With LAK on r2SCAN geometries, we obtain for an O atom (bonded to 3 Ga; 3.90 Å from the defect) at an O vacancy (charge 0; the missing O was bonded to 3 Ga; nearest metals Ga at 1.5 Å, Ga at 1.7 Å, Ga at 2.4 Å, Ga at 3.1 Å and Ga at 3.4 Å) in amorphous GaZnO_x (Ga/Zn = 5/1) (remark: such values missed their lab check; a learned potential made the glass) a quadrupole coupling C_Q of ¹⁷O of 5.90 MHz.

Calculations on an O atom (bonded to 3 In and 1 Ga at 1.90 to 2.25 Å) in amorphous In-Ga-Zn oxide (In:Ga:Zn = 2:3:1) (defect-free, quenched sample 8) with r2SCAN (remark: such values missed their lab check; a learned potential made the glass) yield a quadrupole coupling C_Q of ¹⁷O of 2.55 MHz and a field-gradient asymmetry η of 0.42.

With HSE06 on r2SCAN geometries, we obtain for an O atom (bonded to 1 In and 3 Zn at 1.97 to 2.22 Å) in amorphous In-Zn oxide (In:Zn = 2:1) (defect-free, quenched sample 4) (remark: such values missed their lab check; a learned potential made the glass; the sign means little, as η is near 1) a quadrupole coupling C_Q of ¹⁷O of -1.99 MHz.

Calculations on an O atom (bonded to 1 In and 2 Ga; 3.51 Å from the defect) at an O vacancy holding one H (charge +1; as H on metal; the missing O was bonded to 1 In and 2 Ga; nearest metals Ga at 1.7 Å, In at 2.0 Å, Ga at 2.6 Å, Ga at 3.3 Å and In at 3.4 Å) in amorphous InGaO_x (In/Ga = 1/2) with LAK on r2SCAN geometries (remark: such values missed their lab check; a learned potential made the glass) yield a quadrupole coupling C_Q of ¹⁷O of 5.01 MHz.

Calculations on an O atom (bonded to 1 In, 1 Ga and 1 Zn; 3.42 Å from the defect) at interstitial H (charge -1; as H on metal; nearest metals Zn at 1.8 Å, In at 1.9 Å, Ga at 2.6 Å, Ga at 3.0 Å and In at 3.0 Å) in a-InGaZnO (In:Ga:Zn = 3:2:1) with HSE06 on r2SCAN geometries (remark: such values missed their lab check; a learned potential made the glass; usually not the lowest form at this charge) yield a quadrupole coupling C_Q of ¹⁷O of 5.52 MHz.

With HSE06 on r2SCAN geometries, we obtain for an O atom (bonded to 3 Ga at 1.78 to 2.00 Å) in amorphous Ga2O3 (pristine structure from quench run 8) (remark: such values missed their lab check; a learned potential made the glass; the sign means little, as η is near 1) a quadrupole coupling C_Q of ¹⁷O of 5.07 MHz.

With HSE06 on r2SCAN geometries, we obtain for an O atom (bonded to 1 In and 3 Zn; 3.55 Å from the defect) at an O vacancy (charge 0; the missing O was bonded to 2 In and 1 Zn; nearest metals Zn at 1.2 Å, In at 1.9 Å, In at 2.1 Å, Zn at 3.2 Å and Zn at 3.4 Å) in amorphous InZnO_x (In/Zn = 1/3) (remark: such values missed their lab check; a learned potential made the glass; the sign means little, as η is near 1) a quadrupole coupling C_Q of ¹⁷O of -2.16 MHz.

With HSE06 on r2SCAN geometries, we obtain for an O atom (bonded to 3 Ga; 2.86 Å from the defect) at interstitial H (charge -1; as a hydroxyl; nearest metals Ga at 2.5 Å, Zn at 2.5 Å, Ga at 2.5 Å, Ga at 2.7 Å and Ga at 2.8 Å) in amorphous GaZnO_x (Ga/Zn = 2/1) (remark: such values missed their lab check; a learned potential made the glass; metals trap two of the electrons) a quadrupole coupling C_Q of ¹⁷O of 5.89 MHz.

Calculations on an O atom (bonded to 1 Ga and 2 Zn at 1.81 to 1.98 Å) (the lower in coupling of 2 such) in amorphous Ga-Zn oxide (Ga:Zn = 1:1) (defect-free, quenched sample 5) with HSE06 on r2SCAN geometries (remark: such values missed their lab check; a learned potential made the glass) yield a quadrupole coupling C_Q of ¹⁷O of 4.85 MHz.

With LAK on r2SCAN geometries, we obtain for an O atom (bonded to 3 In and 1 Ga; 3.10 Å from the defect) at an O vacancy (charge +2; the missing O was bonded to 2 In and 2 Zn; nearest metals Zn at 2.2 Å, In at 2.5 Å, Zn at 2.6 Å, In at 2.7 Å and Zn at 3.6 Å) in a-InGaZnO (In:Ga:Zn = 3:1:1) (remark: such values missed their lab check; a learned potential made the glass) a quadrupole coupling C_Q of ¹⁷O of 4.21 MHz.

Calculations on an O atom (bonded to 1 In and 2 Ga; 2.59 Å from the defect) at interstitial H (charge -1; as H on metal; nearest metals Ga at 1.8 Å, In at 1.9 Å, Ga at 2.5 Å, Ga at 2.9 Å and Ga at 3.1 Å) in amorphous InGaO_x (In/Ga = 2/1) with r2SCAN (remark: such values missed their lab check; a learned potential made the glass; usually not the lowest form at this charge) yield a quadrupole coupling C_Q of ¹⁷O of 6.45 MHz and a field-gradient asymmetry η of 0.06.

With HSE06 on r2SCAN geometries, we obtain for an O atom (neighbours Zn at 1.92 Å (which has 4 O), Zn at 2.00 Å (5 O), In at 2.02 Å (4 O); 2.41 Å from the defect) at an O vacancy with one H 2.9 Å away (charge -1; as H on metal; the missing O was bonded to 1 Ga and 2 Zn; the metals nearest to the vacant site are Ga at 1.5 Å, Zn at 1.7 Å, Zn at 1.8 Å, Zn at 2.7 Å and Ga at 3.3 Å) in amorphous In-Ga-Zn oxide (In:Ga:Zn = 1:3:6) (remark: such values missed their lab check; a learned potential made the glass; metals trap two of the electrons, and in HSE06 such forms are almost never as stable as charge +1) a quadrupole coupling C_Q of ¹⁷O of -5.21 MHz and a field-gradient asymmetry η of 0.73.

With LAK on r2SCAN geometries, we obtain for an O atom (bonded to 4 In; 3.42 Å from the defect) at interstitial H (charge -1; as a hydroxyl; nearest metals In at 2.6 Å, In at 2.6 Å, In at 2.7 Å, In at 2.8 Å and In at 3.1 Å) in a-InGaZnO (In:Ga:Zn = 10:1:1) (remark: such values missed their lab check; a learned potential made the glass; it may ionize in a larger cell; metals trap two of the electrons, and in HSE06 such forms are almost never as stable as charge +1) a quadrupole coupling C_Q of ¹⁷O of -1.89 MHz.

Calculations on an O atom (bonded to 1 In, 1 Ga and 1 Zn; 2.72 Å from the defect) at an O vacancy with one H 2.2 Å away (charge -1; as H on metal; the missing O was bonded to 1 Ga and 2 Zn; the metals nearest to the vacant site are Zn at 1.6 Å, Ga at 1.7 Å, Zn at 1.7 Å, Zn at 2.7 Å and Zn at 3.3 Å) in amorphous InGaZnO4 with LAK on r2SCAN geometries (remark: such values missed their lab check; a learned potential made the glass; it may ionize in a larger cell; metals trap two of the electrons, and in HSE06 such forms are almost never as stable as charge +1) yield a quadrupole coupling C_Q of ¹⁷O of 4.10 MHz.

With HSE06 on r2SCAN geometries, we obtain for an O atom (bonded to 1 In and 2 Ga; 3.13 Å from the defect) at interstitial H (charge +1; as a hydroxyl; nearest metals Ga at 2.5 Å, Ga at 2.6 Å, In at 2.7 Å, Ga at 3.2 Å and Ga at 3.4 Å) in amorphous InGaO_x (In/Ga = 1/5) (remark: such values missed their lab check; a learned potential made the glass; includes a lasting rearrangement of the glass) a quadrupole coupling C_Q of ¹⁷O of 6.72 MHz.

Calculations on an O atom (bonded to 1 Ga and 2 Zn; 2.82 Å from the defect) at an O vacancy holding one H (charge +1; as H on metal; the missing O was bonded to 1 Ga and 2 Zn; nearest metals Ga at 1.8 Å, Zn at 1.9 Å, Zn at 2.4 Å, Zn at 3.3 Å and Zn at 3.4 Å) in amorphous GaZnO_x (Ga/Zn = 1/2) with r2SCAN (remark: such values missed their lab check; a learned potential made the glass) yield a quadrupole coupling C_Q of ¹⁷O of 4.71 MHz and a field-gradient asymmetry η of 0.59.